| Crystal | Symmetry | Theory | Result |
|---|---|---|---|
| cubic Ti4Ir2N | No. 227 | DFT (r2SCAN) | Fermi-level DOS projected onto Ti 3d orbitals (per eV per Ti atom) 1.15; Fermi-level DOS projected onto Ir 5d orbitals (per eV per Ir atom) 0.55; Fermi-level DOS projected onto N 2p orbitals (per eV per N atom) 0.054 |
| rhombohedral Ta2RhC | No. 166 | DFT (r2SCAN) | Fermi-level DOS projected onto Ta 5d orbitals (per eV per Ta atom) 0.45; Fermi-level DOS projected onto Rh 4d orbitals (per eV per Rh atom) 0.53; Fermi-level DOS projected onto C 2p orbitals (per eV per C atom) 0.057 |
| monoclinic Y3IrGe3 | No. 12 | DFT (r2SCAN) | Fermi-level DOS projected onto Y 4d orbitals (per eV per Y atom) 0.70; Fermi-level DOS projected onto Ir 5d orbitals (per eV per Ir atom) 0.50; Fermi-level DOS projected onto Ge 4s orbitals (per eV per Ge atom) 0.016; Fermi-level DOS projected onto Ge 4p orbitals (per eV per Ge atom) 0.26 |
| tetragonal YRhGa3Ge | No. 107 | DFT (r2SCAN) | Fermi-level DOS projected onto Y 4d orbitals (per eV per Y atom) 0.34; Fermi-level DOS projected onto Rh 4d orbitals (per eV per Rh atom) 0.26; Fermi-level DOS projected onto Ga 4s orbitals (per eV per Ga atom) 0.047; Fermi-level DOS projected onto Ga 4p orbitals (per eV per Ga atom) 0.16; Fermi-level DOS projected onto Ge 4s orbitals (per eV per Ge atom) 0.029; Fermi-level DOS projected onto Ge 4p orbitals (per eV per Ge atom) 0.20 |